DFT results

* BaMnZnP2 (space group I-4m2): r2SCAN largest principal effective mass of holes 0.77 mₑ, energy separation between the highest and second-highest valence bands at the VBM k-point 1.13 eV, smallest vertical gap to the next band up among states near the conduction band edge 0.02 eV, smallest separation ΔE_min to the next band for near-edge hole states 0.96 eV
* In6Te2Se7 (space group P31m): PBE (remark: or more) largest principal effective mass of holes 50 mₑ
* monoclinic NaSbS2 (space group C2/c): r2SCAN+rVV10 largest principal effective mass of holes 0.84 mₑ, energy separation between the highest and second-highest valence bands at the VBM k-point 0.90 eV, smallest vertical gap to the next band up among states near the conduction band edge 0.00 eV, smallest separation ΔE_min to the next band for near-edge hole states 0.82 eV
* LiTaN2 (space group R-3m): r2SCAN+rVV10 largest principal effective mass of holes 0.88 mₑ, energy separation between the highest and second-highest valence bands at the VBM k-point 1.37 eV, smallest vertical gap to the next band up among states near the conduction band edge 3.18 eV, smallest separation ΔE_min to the next band for near-edge hole states 0.00 eV, limited conduction-band density-of-states mass 1.43 mₑ